Computed values

Formula  Symmetry  Case  Method  Mean distance to the nearest neighbour [Å]  Shortest distance between two atoms [Å]
CsBeBr<sub>3</sub> (010)  Cmc2<sub>1</sub>, No. 36  slab thickness = 14.2 Å  r²SCAN  2.470  2.134